LDA on r2SCAN+rVV10 geometries run on substrate-free Hf₀.₅Zr₀.₅O₂ film 6 cation layers thick, cut parallel to the (1̄11) plane of the monoclinic P21/c crystal, Hf and Zr in alternate planes, with 2 H2O taken up on each face, doped with 2 La for Hf and 1 O vacancy per 44 Å² cell, dopants in the second cation layer at the face with the higher vacuum level before doping (remark: not checked against measurements; sensitive to the arrangement of H) finished: change in vacuum level difference upon doping (initially higher-E_vac face minus initially lower-E_vac face) = -0.08 eV
LDA on r2SCAN+rVV10 geometries run on substrate-free HfO₂ film 6 cation layers thick, cut parallel to the (1̄11) plane of the monoclinic P21/c crystal, with 2 H2O taken up on each face, doped with 1 Al for Hf and 1 interstitial H per 44 Å² cell, dopants in the second cation layer (remark: not checked against measurements; sensitive to the arrangement of H) finished: Δ(E_vac,near − E_vac,far) on doping (faces near to and far from the dopants) = -0.13 eV